Simulation summary

[optPBE-vdW] Pb3S2Te [P-3m1]: calculated smallest direct gap = 0.564 eV